First-principles data

Formula & Space group & Method & Bulk modulus [GPa] \\
\hline
C₂₄H₂₇NO₆ & P1, #1 & r2SCAN+rVV10 & 13 \\
KSnAs & P6₃mc, #186 & r2SCAN+rVV10 & 31 \\
BaSc(BO3)2 & R-3 & r2SCAN & 85 \\
PdPtTeO₆ & P-31c, #163 & r2SCAN & 147 \\
PdRh₂Te₄ & C2/m, #12 & r2SCAN & 80 \\
Hf₂GaAl & P2₁/m, #11 & r2SCAN & 127 \\
Fe₂AlSi & Fm-3m, #225 & r2SCAN & 241 \\
Nb₁₅Mo & Cmmm, #65 & r2SCAN & 179 \\